Simulation summary

2H-AlN, Zr replacing Al (ZrAl), charge 0, spin 1/2, about Cs symmetry, nucleus: Al with 4 N at 1.87 to 1.92 Å, 3.01 Å from the atom with the most spin / PBEsol on HSE06 geometries / ²⁷Al C<sub>Q</sub> -2.58 MHz / integrated spin magnetization in the atom's Voronoi volume 0.015 electrons